DFT results

| compound | system | theory | theoretical max. energy gap near E_F [eV] | theoretical ε(lowest unoccupied) − ε(highest occupied) [eV] |
|---|---|---|---|---|
| SnSe2 | free-standing 2D crystal | r2SCAN+rVV10 | 1.039 | 1.039 |